Task: estimate the r²SCAN result for interstitial C near SiO2 on the (0001)/(000-1) faces of 4H-SiC, model 3 (5.0 Å into the amorphous SiO2 from interface 2, the C face, (000-1), of 4H-SiC against SiO2, bonded to 1 O + 1 Si at charge +2, bonded to 1 O + 2 Si at charge -2) (remark: one site in one model; one charge is only metastable; includes a wider rearrangement of the stack; not converged with the cell's size; the same calculation in HSE06 missed its lab check).
Answer: E(+2/+1) − E_V in terms of the 4H-SiC valence band edge -0.06 eV and E(+2/0) − E_V in terms of the 4H-SiC valence band edge -0.20 eV